Computed values

With GGA-PBE, we obtain for CoIr₃ intermetallic in Pm-3m (remark: doubtful: it includes the strain energy of another functional's geometry) an enthalpy of mixing ΔH_mix with respect to pure Fm-3m iridium and Fm-3m cobalt of 60.89 meV per atom.